Computed values

Crystal; Symmetry; Functional; E_f [eV per atom]
Cs3Au3P2; R-3m; PBEsol+D3; -0.5
CdTl2Cl2; I4/mmm; PET-MAD-S 1.6 (machine-learned potential); -0.7